{"compound": "Si on C's site near the interface of SiO2 on 4H-SiC(11-20)", "system": "2.0 Å into the 4H-SiC from interface 2, at a site bonded to 4 Si", "method": "HSE06", "remark": "one site in one model; includes a wider rearrangement of the stack; not converged with the cell's size; its depth differs with its charge; this method missed its lab check", "Fermi level above the 4H-SiC VBM at which charge states +2 and 0 have equal formation energy [eV]": 0.94, "+2/0 defect level measured down from the conduction-band bottom of 4H-SiC [eV]": 2.19, "+2/0 trap level above the valence band edge of amorphous SiO2 [eV]": 3.06, "trap level (+2/0) below EC of a-SiO2 [eV]": 4.42}